Computed values

1. β-CoAl: LDA (remark: doubtful: it includes the strain energy of another functional's geometry) mixing enthalpy (reference states: Al and Co, both in space group Fm3̄m) -691.3 meV per atom